With Meep, on r2SCAN with the gap of HSE06, we obtain for GeSiS3 (P21/c) (gap: HSE06, wavelength: 193, period: 100, width: 30, height: 300) a WGP transmittance at 193 nm of 7 %.

With r2SCAN+rVV10, we obtain for Zn2MgTe3 (Cmc21) a density ρ of 4.99 g/cm³, an energy above the lowest-energy combination of other phases of 16 meV per atom and a cohesive energy of the solid of 2.80 eV per atom.

With harmonic phonons (r2SCAN, with PBEsol+U's Born charges), we obtain for triclinic CuWO4 (P-1) an E_ZPE (r2SCAN) of 71.3 meV per atom, a maximum phonon frequency (r2SCAN) of 939 cm⁻¹, a lowest phonon frequency at cell-doubling wave vectors from r2SCAN (negative values denote imaginary modes) of 59 cm⁻¹, a band-edge frequency ratio f_upper/f_lower of the first phononic bandgap calculated with r2SCAN (1 if no gap exists) of 1.02 and a volumetric lattice heat capacity CV/V at 298 K from r2SCAN harmonic phonons of 2.75 MJ/(m³·K).

Calculations on the (121) facet of Ni3Pr2Ge5 (Ibam) (nonmagnetic calculation) with DFT-r2SCAN yield a surface energy γ of 1.20 J/m².

Calculations on CdBi4Se7 (C2/m) with DFT-HSE06 yield a theoretical electronic band gap of 1.26 eV.

Calculations on V2TaC (Cmcm) with r2SCAN with the coupling to phonons yield an electronic specific heat coefficient γ calculated with r2SCAN of 4.22 mJ/(mol K²).

Calculations on Pt2InGa (P21/m) with r2SCAN, for the best-conducting or the mean polarisation yield a lowest plasmon energy (best-conducting or mean polarization) of 12.78 eV.

With anisotropic Eliashberg theory in r2SCAN, we obtain for Nb2CuCS2 (P3m1) a Tc (anisotropic Eliashberg, r2SCAN, any SOC correction included) of 3.2 K.